Simulation summary

Formula & Space group & System & Functional & Remark & Principal ²⁹Si hyperfine value (smallest in size) [MHz] & Principal ²⁹Si hyperfine value (middle in size) [MHz] & Principal ²⁹Si hyperfine value (largest in size) [MHz] \\
\hline
4H-SiC & #186 & nearest-neighbor Ge_Si–B_C pair, 4H polytype, charge +1, spin 1, on the hexagonal site of Si and the quasi-cubic site of C, about C1 symmetry, nucleus: Si with 3 C at 1.88 to 1.89 Å and 1 B at 1.93 Å, 1.93 Å from the atom with the most spin & HSE06 & the ground state is unsure; the isotropic part lacks core polarization & 17.2 & 17.3 & 18.4 \\